| Formula | Space group | Theory | Remark | Energy of mixing from SiC and GeC in the Ama2 structure [meV/atom] |
|---|---|---|---|---|
| monoclinic ordered Si0.25Ge0.75C | Pm, No. 6 | HSE06 | doubtful: the cell and its end members may not have kept one structure | 36.09 |